Computed values

1. Si2CGe (P3m1), +1.5% biaxial strain in the (0001) plane: PBE atomic volume 15.9 Å³/atom
2. In₂PAs (P-4m2): PET-OMAD-S+D3(BJ) (machine-learned potential) elastic constant C44 37.81 GPa, VRH Poisson's ratio 0.311, empirical Vickers hardness estimate 4.199 GPa, isotropic aggregate VP 4.346 km s⁻¹, transverse elastic wave velocity in the polycrystal 2.278 km s⁻¹, ΘD (elastic) 256.1 K
3. Pb₃Ge₂Sn (P3m1): PBE ΔHf 0.23 eV/atom
4. Sr₂Bi₂O₄BrCl (Amm2), -1.5% (001) biaxial strain: PBE (remark: doubtful) CBM effective mass 0.64 m_0
5. gamma-copper monobromide: r2SCAN reciprocal of the direction-averaged inverse hole effective mass 0.639 m_0 [observed: hole mass 1.4 m_e]
6. ScInGa₂O₆ (R3): PBEsol atomic volume 10.8 Å³/atom
7. corundum-type diindium trioxide (R-3c): PBEsol computed band gap Eg 1.09 eV [observed: band gap 3.0 eV (corundum type, approximate)]
8. B4N3As (Pmm2): LDA (remark: doubtful: it includes the strain energy of another functional's geometry) ΔHf -0.45 eV/atom